Formula & Symmetry & Case & Theory & Remark & Result & lab value \\
\hline
wurtzite ZnSe & P63mc & - & PBEsol & doubtful & orientationally averaged electronic relative permittivity ε$_r$,∞ 7.268; directionally averaged long-wavelength refractive index 2.696 & ZnSe (F-43m): refractive index = 2.4 (infrared); ZnSe (cubic, F-43m): electronic permittivity = 5.9 \\
tetragonal germanium oxide & - & ε = +2% along [001], all other strain components zero & rigid-ion Morse (force field) & - & ΔE vs. the undeformed cell 6.413 meV/atom; uniaxial normal stress (compression negative) 10.63 GPa & - \\
Ge2Si & Imm2 & - & GFN1-xTB (tight binding) & - & volume per atom 23.5 A^3/atom & - \\
LaAsIn$_2$O$_6$ & No. 164 & - & MACE-MPA-0+D3(BJ) (machine-learned potential) & - & bulk elastic modulus 119 GPa & - \\
Co2Pt3PdSi3 & Amm2 & - & BLYP & - & calculated E$_g$ 0.00 eV & - \\
BFN (Ba$_2$FeNbO$_6$) & No. 123 & nonmagnetic calculation & PBE & - & volume per atom 13.0 A^3/atom & - \\
ordered Mg$_{0.5}$Zn$_{0.5}$O & No. 166 & (0001) in-plane biaxial strain of +2.4%, no out-of-plane cell relaxation & MACE-MPA-0 (machine-learned potential) & - & ΔE vs. the undeformed cell 13.17 meV/atom; mean in-plane stress σ$_∥$ (positive = tensile) 8.398 GPa & - \\
Cd$_2$AgCCl & No. 123 & - & PBE & - & Debye temperature (elastic) 236.8 K & - \\
Pb-Bi compound PbBi & No. 12 & uniaxially strained by +1% along [100] & PBE & - & maximum distance from Pb to its first-shell neighbors 3.418 Å; average lateral strain -0.480 % & - \\
tantalum niobium sulfide TaNbS$_5$ & No. 25 & - & PBE & doubtful: it relaxed to a cell whose proportions differ from the given one's by over 8% & volume per atom 30.4 A^3/atom & - \\
delta-tungsten mononitride & No. 187 & - & PBEsol & - & C$_{13}$ 283.8 GPa; C$_{33}$ 752.6 GPa; C$_{44}$ 127.6 GPa; Poisson's ratio (Hill) 0.305; polycrystalline longitudinal elastic wave velocity v$_l$ 6.317 km s⁻¹; transverse wave speed c$_T$ in a polycrystalline solid 3.343 km s⁻¹ & - \\
Cu2SrO2 & I41/amd & - & SCAN & doubtful: it includes the strain energy of another functional's geometry & enthalpy of formation -1.56 eV atom⁻¹ & - \\